Q: What does MS-PBEl give for tetragonal Ga2Ti2La [I4/mmm, no. 139]?
A: The magnetic moment is 0.47 Bohr magnetons per atom.

When Fe4N (Pm-3m) is measured, the saturation moment per atom is 1.8 μB (approximate, magnetometer).
Q: What does DFT (r2SCAN) give for gamma′-Fe4N [Pm-3m]?
A: The magnetic moment is 2.18 Bohr magnetons per atom.